Calculated properties

With HSE06 ΔSCF on r2SCAN+rVV10 geometries, we obtain for a surface As atom (bonded to 3 Ga, and to B of the adsorbate; 0.3 Å below the adsorbate-free surface's top heavy atom) beside intact adsorbed BCl3 on GaAs(110) (clean surface) (adsorption density 0.74 nm⁻²) (remark: its lab check passed, but had no case like this; its calibration, in a metal, may not carry over) a core-level As 3d5/2 binding energy (from the vacuum level of the adsorbate-free surface, calibrated to one measured line) of 46.23 eV.